Task: estimate the r2SCAN+rVV10 result for bis(ethylbenzene)molybdenum adsorbed on a full inhibitor layer of aniline (bound by aniline → C6H6N* + ½ H2; 4.5 per nm²), less one molecule per cell, on pristine (100) surface of TiN (simulation cell cross-section 1.78 nm²).
Answer: d_min(H_molecule–H_inhibitor) 2.19 Å, height of the precursor's Mo relative to the undisturbed layer's topmost non-H atom 2.2 Å and Bader charge of the adsorbate 0.28 e